First-principles data

## Pt₂Ni₃Cu (P4/mmm)
r2SCAN meta-GGA results
remark: doubtful
C44: 134.0 GPa
isotropic Poisson ratio (VRH): 0.317
polycrystalline longitudinal elastic wave velocity v_l: 4.875 km s⁻¹
transverse sound velocity v_t of the polycrystalline aggregate: 2.526 km s⁻¹
θ_D from the mean sound velocity: 363.7 K

## MnIrSn (F4̄3m)
r2SCAN meta-GGA results
C44: 32.43 GPa
maximum local spin moment: 4.071 μ_B
isotropic Poisson ratio (VRH): 0.383
polycrystalline longitudinal elastic wave velocity v_l: 4.075 km s⁻¹
transverse sound velocity v_t of the polycrystalline aggregate: 1.777 km s⁻¹
θ_D from the mean sound velocity: 222.3 K